First-principles data

[rev-vdW-DF2] TaI on Al-terminated Al3Ta(110): shortest adsorbate-surface Ta-Ta bond length = 2.58 Å, minimum bond length from adsorbed-species tantalum to surface aluminum = 2.70 Å, Ta-I bond length of the adsorbed species = 2.72 Å